With DFT-r2SCAN, we obtain for the neutral Va_{N} defect in cubic titanium vanadium nitride Ti7VN8 (Fm-3m) (lattice site 24e, (x, y, z) = (0.25, 0, 0), at the N-rich chemical potential) a formation energy of 3.0 eV. With r²SCAN with HSE06 band edges, we obtain for the H_{i} defect in trigonal silver indium gallium oxide Ag2InGaO4 (P-3m1) (chemical potentials set by the host's decomposition products) a formation energy with Fermi level at valence band top (charge +1) of 0.22 eV and a formation energy with Fermi level at valence band top (charge 0) of 1.92 eV.